DFT results

With GAM, we obtain for Hg(Au) in hexagonal Pd₃Au₂In₃ (P6₃/mcm, No. 193) (on 1 of 8 sublattice sites) a ΔE_sub of 0.58 eV.